1. ZrTiSe2S2 [No. 8], m/n superlattice, m = 1, n = 1: r2SCAN+D3(BJ) average distance between Se and its 3 nearest neighbours 2.627 angstrom, average distance between S and its 3 nearest neighbours 2.486 angstrom
2. CoVSe3 [P21/m]: DFT-r2SCAN average distance between Se and its 3 nearest neighbours 2.410 angstrom
3. Hf2Ti2Te3Se3 [No. 2], m/n superlattice, m = 2, n = 2: DFT-PBEsol average distance between Se and its 3 nearest neighbours 2.597 angstrom
4. Zr2TeSeS2 [No. 6], m/n superlattice, m = 1, n = 1: r2SCAN+D3(BJ) average distance between Se and its 3 nearest neighbours 2.678 angstrom, average distance between Te and its 3 nearest neighbours 2.902 angstrom
5. In3GaTeSeS2 [No. 6], m/n superlattice, m = 2, n = 2: DFT-PBEsol average distance between Se and its 3 nearest neighbours 2.613 angstrom, average distance between Te and its 3 nearest neighbours 2.786 angstrom